{"compound": "monoclinic HfO2", "space_group": "P21/c", "system": "Cd on Hf's site, charge -1, spin 1/2, about C1 symmetry, nucleus: O with 3 Hf at 2.07 to 2.15 Å, 2.39 Å from the atom with the most spin", "method": "r2SCAN on HSE06 geometries", "remark": "this charge is never the stable one", "quadrupole coupling eQVzz/h of ¹⁷O [MHz]": -2.82, "net spin on the atom (in its Voronoi cell) [electrons]": 0.201}